With PET-MAD-S 1.6 (machine-learned potential), we obtain for MgSc in Pm-3m (same cell size and shape as MgAg) a bulk modulus of 105 GPa. With SevenNet-l3i5+D3(BJ) (machine-learned potential), we obtain for Ba2PbSnO6 in Fm-3m a bulk modulus of 131 GPa. Calculations on ScGa2AlO6 in Cm with MACE-MPA-0 (machine-learned potential) yield a bulk modulus of 153 GPa. Measurements on InSb (zincblende, F-43m) find a bulk modulus of 48 GPa (low-temperature limit). Calculations on wurtzite InSb in P63mc with LDA yield a bulk modulus of 46 GPa.